PBEsol ΔSCF on r2SCAN+rVV10 geometries gives a Xe atom (no bond to the surface) of reacted XeF2 (split into Xe (with no bond to the surface) and 2 × F (on Si)) on a-Si<sub>3</sub>N<sub>4</sub> with 4.3 NH<sub>2</sub> sites and 4.3 NH sites per nm² of surface (surface coverage 0.86 nm⁻²) (remark: not checked against measurements; one small patch, and a learned potential made the glass; the surface is metastable, as it has a lower form; other products may be lower) a ΔBE(Xe 3d5/2) vs. gas-phase XeF<sub>2</sub> (reference Xe bonded to 2 F) of -4.40 eV.